First-principles data

| crystal | system | functional | remark | result |
|---|---|---|---|---|
| In-Zn-O in the amorphous phase (In:Zn at. ratio 2:1) | O atom (of those within 4 Å) whose 1s level changes most at an O vacancy holding one H (charge -1; with two electrons trapped on metals) | LAK on r2SCAN geometries | such values missed their lab check; a learned potential made the glass; most sites may ionize in a larger cell; some sites aren't minima in HSE06; some sites include a lasting rearrangement of the glass; most sites are probably less stable than at charge +1 | mean magnitude of the ¹⁷O quadrupolar coupling constant C_Q over the 3 sites coordinated by 3 In and 1 Zn 2.17 MHz; mean abs(C_Q) of ¹⁷O over 5 sites coordinated by 4 In 2.18 MHz |
| low-density amorphous InGaZnO4 (5.24 g/cm³) | O atom (of those within 4 Å) whose 1s level changes most at an O vacancy (charge 0) | r2SCAN meta-GGA | such values missed their lab check; a learned potential made the glass; some sites aren't minima in HSE06; some sites include a lasting rearrangement of the glass | ¹⁷O NMR quadrupolar coupling magnitude abs(C_Q), averaged over 33 sites 4.11 MHz; smallest magnitude of C_Q = e²qQ/h for ¹⁷O among 33 sites 1.10 MHz; largest absolute ¹⁷O NQCC (C_Q) of 33 oxygen sites 6.16 MHz; 1σ spread in the magnitude of C_Q(¹⁷O) across 33 sites 1.50 MHz |